With PBEsol, we obtain for Cu substituting for Al at the Σ5 (310)[001] symmetric tilt grain boundary in RhAl with the CsCl structure (1 solute atom per 0.84 nm²) (remark: not checked against measurements) a minimum segregation energy over all sites, relative to a substitutional site in bulk RhAl (negative if bound) of -0.22 eV.